Formula; Case; Functional; Remark; Result
bare W(110); "surface W atom (bonded to 10 W, and to Mo of the adsorbate; level with the adsorbate-free surface's top heavy atom) beside the adsorbed product of the step MoO2Cl2 → MoO2Cl* + Cl*, coverage 0.88 per nm²"; r²SCAN on r²SCAN+rVV10 geometries; the product may have lower forms; "ground-state q_Bader(W) 0.00 e; W Bader charge (core-hole state, incl. hole charge) -0.63 e"
orthorhombic Hf0.5Zr0.5O2 sandwiched between W(001) electrodes with 6.0 additional O atoms/nm²; "W atom (bonded to 1 O at 2.09 Å and 10 W at 2.73 to 3.23 Å; bonded to the added O; 3.1 Å into the electrode from the electrode's outer plane that the polarization points towards) at interstitial O (3.0 Å into the electrode from the electrode's outer plane that the polarization points towards) in a stack"; r2SCAN; "one small model of the interface; the stack has a lower, rebuilt form"; q_Bader(W) in the ground state 0.24 e
(101) surface of α-cristobalite SiO2 with a single-silanol density of 4.9 nm⁻²; "W atom (in C2H5F4W; bonded to 4 F and C, and to O of the surface) of the adsorbed product of the step O-WF5* + BEt3 → O-WEtF4* + BEt2F (earlier: WF6 binds at O-H and loses F as HF), coverage 0.61 per nm²"; r²SCAN on r²SCAN+rVV10 geometries; the product may have lower forms; ground-state q_Bader(W) 3.10 e
one W atom on free-standing monolayer 1H-MoS2 with one S vacancy in the upper face, at 2% biaxial tension; where it lands from above; r²SCAN+rVV10; -; "Bader effective charge of W, positive for electron loss 0.59 e; μ_W (Hirshfeld) 0.00 μB; net magnetic moment (spin) 0 μB; d_min(W–Mo) 2.44 angstrom; d_min(W–S) 2.49 angstrom"